compound & theory & remark & result \\
\hline
Ag diffusion along the Σ3(112)[1$\bar{1}$0] symmetric tilt GB in bcc Mo & DFT-PBEsol & the same calculation in r2SCAN missed its lab check & energy of the substitutional Ag above the most stable state of Ag there 0.00 eV; energy of the pair of substitutional Ag and a vacancy on Mo sites above the most stable state of Ag there 2.30 eV \\
Ag diffusion along the Σ17 (410)[001] symmetric tilt grain boundary in fcc Cu & RPBE & the same calculation in r2SCAN missed its lab check & energy of the substitutional Ag above the most stable state of Ag there 0.00 eV; energy of the pair of substitutional Ag and a vacancy on Cu sites above the most stable state of Ag there 0.38 eV; energy of the Ag interstitial or interstitialcy above the most stable state of Ag there 0.30 eV \\
Ag grain-boundary diffusion in the (10$\bar{1}$2)[1$\bar{2}$10] symmetric tilt GB of HCP Ru & DFT-r2SCAN & this method missed its lab check & energy of the substitutional Ag above the most stable state of Ag there 0.00 eV; energy of the pair of substitutional Ag and a vacancy on Ru sites above the most stable state of Ag there 1.02 eV \\